{"formula": "intermetallic Fe2Ni5", "sg": "C2/c", "xc": "r²SCAN+rVV10", "remark": "doubtful: it includes the strain energy of another functional's geometry", "heat of formation [eV/atom]": -0.05}
{"formula": "Pt3TeS5", "sg": "Cm", "case": "freestanding sheet, 1 ML", "xc": "r²SCAN+D3(BJ)", "heat of formation [eV/atom]": -0.38}
{"formula": "ordered Cd0.625Hg0.375O", "sg": "P1", "xc": "DFT-LDA", "remark": "doubtful: it includes the strain energy of another functional's geometry", "heat of formation [eV/atom]": -1.05}
{"formula": "Mg4In2N (magnesium indium nitride)", "sg": "I4_1/amd", "xc": "r²SCAN+rVV10", "heat of formation [eV/atom]": -0.42}